DFT results

Formula; Space group; Theory; Frequency of the most intense IR-active phonon [1/cm]; IR intensity of the most intense mode [km/mol]; sum of IR intensities [km/mol]; Maximum polar LO phonon wavenumber [1/cm]
AsSe2; C2, monoclinic; r²SCAN+rVV10 and r²SCAN; 212; 138; 426; 279